Calculated properties

With optB88-vdW, we obtain for Mo8Co5Ir3 [No. 42] (remark: doubtful: it includes the strain energy of another functional's geometry) a MoIr–MoCo mixing energy (Pmma endmembers as reference) of 10.62 meV/atom.